{"compound": "hexagonal Re", "space_group": "P63/mmc", "system": "I_2 stacking fault on (0001), 3% compressive strain normal to the plane, including the work done against the constant normal stress", "method": "LDA on r2SCAN geometries", "remark": "not checked against measurements", "fault energy [mJ/m²]": 259}
{"compound": "cubic AlSb", "space_group": "F-43m", "system": "coherent (111) twin boundary, rotation twin, 3% tensile strain normal to the plane, including the work done against that constant stress", "method": "r2SCAN meta-GGA", "remark": "not checked against measurements", "fault energy [mJ/m²]": 9.1}
{"compound": "hexagonal SiC", "space_group": "P63mc", "system": "extrinsic SF on (0001)", "method": "LDA on r2SCAN geometries", "remark": "not checked against measurements", "fault energy [mJ/m²]": -42.3}
{"compound": "cubic ZnS", "space_group": "F-43m", "system": "(111) intrinsic stacking fault, ε_∥ = −2% (biaxial, in-plane, tension positive)", "method": "PBEsol on r2SCAN geometries", "remark": "not checked against measurements", "fault energy [mJ/m²]": 6.5}
{"compound": "cubic GaP", "space_group": "F-43m", "system": "(111) intrinsic stacking fault, 2% in-plane biaxial tension (strain)", "method": "PBEsol on r2SCAN geometries", "remark": "not checked against measurements", "fault energy [mJ/m²]": 54.5}
{"compound": "hexagonal Si", "space_group": "P63/mmc", "system": "T2 (I3) stacking fault on (0001)", "method": "HSE06 on r2SCAN geometries", "remark": "not checked against measurements", "fault energy [mJ/m²]": -79.0}
{"compound": "hexagonal ZnO", "space_group": "P63mc", "system": "extrinsic SF on (0001)", "method": "LDA on r2SCAN geometries", "remark": "not checked against measurements", "fault energy [mJ/m²]": 77.4}
{"compound": "AlN", "space_group": "P63mc", "system": "I1 stacking fault on (0001)", "method": "r2SCAN meta-GGA", "remark": "not checked against measurements", "fault energy [mJ/m²]": 106, "fault energy before relaxation [mJ/m²]": 112}
{"compound": "InP", "space_group": "F-43m", "system": "coherent twin boundary on (111), a rotation twin, with 2×10²⁰ free electrons per cm³", "method": "PBEsol on r2SCAN geometries", "remark": "not checked against measurements", "fault energy [mJ/m²]": 10.0}
{"compound": "GaAs", "space_group": "F-43m", "system": "intrinsic stacking fault on (111), with 2×10²⁰ free electrons per cm³", "method": "PBEsol on r2SCAN geometries", "remark": "not checked against measurements", "fault energy [mJ/m²]": 48.4}
{"compound": "cubic Pd", "space_group": "Fm-3m", "system": "extrinsic SF on (111)", "method": "r2SCAN meta-GGA", "remark": "not checked against measurements", "fault energy [mJ/m²]": 158, "fault energy before relaxation [mJ/m²]": 161}
{"compound": "ZnSe", "space_group": "F-43m", "system": "antiphase boundary on (110), after sliding sideways from the ideal structure, under 3% compressive strain along the plane's normal, counting the work against that constant stress", "method": "PBEsol on r2SCAN geometries", "remark": "not checked against measurements", "fault energy [mJ/m²]": 1799}